Simulation summary

With LDA, we obtain for orthorhombic ordered Sc0.5In0.5N (space group No. 31) (+2.4% uniaxial strain parallel to [001]) a mean atomic volume of 14.6 Å3/atom.

Calculations on tetragonal Bi1 Ge2 Nb2 Sb1 (space group No. 99) (+0.8% biaxial strain parallel to (100)) with PBEsol yield a mean atomic volume of 19.5 Å3/atom.